wurtzite MgSe in P63mc, -1% biaxial strain in the (0001) plane
functional: RS-DDH
theoretical band gap: 4.30 eV
experiment: unstrained MgSe (zinc blende, F-43m): band gap = 4.05 eV (300 K)

Sr₂MnO₃ in Immm
functional: r²SCAN
volume: 14.7 Å³ per atom

Cr3Mo2WB6 in C2
functional: HISS
theoretical band gap: 0.00 eV

CaBi₂O₆ in P-31m
functional: r2SCAN+rVV10
mean electron mass: 0.37 electron masses

ZnMn2SnO6 in R3
functional: PET-OMat-S (machine-learned potential)
bulk modulus: 140 GPa

Ta₂AlC MAX phase in P6₃/mmc, (11-20) in-plane biaxial strain of -3%
functional: MS-PBEl
volume: 13.7 Å³ per atom

BaSrB2Se5 in P1
functional: GGA-PBEsol
lowest optical phonon at the zone centre (negative if imaginary): 41.32 cm⁻¹
mean electronic relative permittivity: 5.053
long-wavelength refractive index (mean over directions): 2.248

LaSc₃Se₄O₄ in C2
functional: MACE-MPA-0 (machine-learned potential)
remark: doubtful: the cell and its end members may not have kept one structure
energy of mixing from ScSeO and LaSeO in the Cmce structure: 18.65 meV/atom